{"formula": "ClV⁺ center in 3C-SiC with one side and one back Sn atom under (−2, +2, −2)% strain", "xc": "PBE (216 sites)", "D [MHz]": 946.8, "zero-field splitting parameter E [MHz]": 21.4, "contact hyperfine parameter a for ¹³C on site C1 [MHz]": 103, "anisotropic hyperfine constant b of ¹³C at C1 [MHz]": 18.4}